Within r²SCAN, C1 Nb3 Pd1 [Cmcm] is found to have a volume per atom of 15.2 Å³ per atom.
Within HSE06, C2H4CdN8O2 [P-1] is found to have a computed direct band gap of 4.85 eV and a computed SOC-corrected band gap of 4.85 eV.
Eu1 La1 Li1 S3 [C2/m] was studied in r²SCAN, where its ρ × λ (worst axis) equals 498 ×10⁻¹⁶ Ω m².
Within r²SCAN, LuBiRu2O7 [Imma] is found to have a first-neighbor distance r(Ru–O) of 1.98 angstrom, a first-neighbor distance r(Lu–O) of 2.15 angstrom and a first-neighbor distance r(Bi–O) of 2.27 angstrom.
Within r²SCAN, Al1 Nb4 Ti1 [P21/m] is found to have a ratio of absorption cross-section to particle volume for a small sphere suspended in water at wavelengths of 400 to 700 nm of 14 μm²/μm³ and a ratio of absorption cross-section to particle volume for a small sphere suspended in water at wavelengths of 700 to 1350 nm of 3.6 μm²/μm³.
Within r2SCAN+rVV10, Cl6 Lu1 Rb3 [R-3] is found to have an ab-plane hole mass of 12 m_e and a c-axis hole mass mh,c of 8.3 m_e.
La3Tl2Sn5 [Cmmm] was studied in r²SCAN, where its ρ × λ (worst axis) equals 28.2 ×10⁻¹⁶ Ω m².
Within r²SCAN, Ag3 Cr2 Mn1 Se6 [C2/m] (remark: metallic, and in good metals electrons carry most of the heat) is found to have a B/G ratio of 3.82, a longitudinal sound velocity of 3.89 km/s, a shear-wave speed cs of 1.71 km/s, an average acoustic velocity of 1.93 km/s, a Debye temperature of 212 K and a minimum lattice thermal conductivity κ_min of 0.55 W/(m K).
Fe4 Ga1 Y4 [C2/m] was studied in r²SCAN, where its ωp equals 1.58 eV, its root mean square (RMS) electron velocity on the Fermi surface equals 1.71 ×10⁵ m/s, its ρ0 × λ equals 36.2 ×10⁻¹⁶ Ω m², its ħω_p,min equals 1.45 eV, its highest plasma frequency ωp in any direction equals 1.64 eV and its product of resistivity and electron mean free path along the most favourable axis equals 32.6 ×10⁻¹⁶ Ω m².
Within r²SCAN, Ba3 Ge2 In4 [C2/m] is found to have an unscreened free-electron (Drude) plasma energy of 2.24 eV, a lowest of the three principal unscreened plasma energies of 1.99 eV, a lowest volume plasmon energy Ep of 10.40 eV, a fraction of incident sunlight absorbed by an opaque specimen of 55 %, a visible light transmittance of a 10 nm film of 29 % and a hyperbolic bandwidth of 0.00 eV.
Ba3 Ga2 Ni4 [C2/m] was studied in r²SCAN, where its CIE L* equals 77, its CIELAB a* (+ red, − green) equals 1, its b* (CIELAB color) equals 1 and its chroma C* equals 1.
Within r²SCAN, Ge1 Li1 Se2 [P-1] is found to have a band gap pressure coefficient of 4.9 meV/GPa, a computed volumetric deformation potential of the energy gap of -0.10 eV, a computed volume deformation potential of the minimum direct band gap of -0.08 eV and a bulk modulus of 20.7 GPa.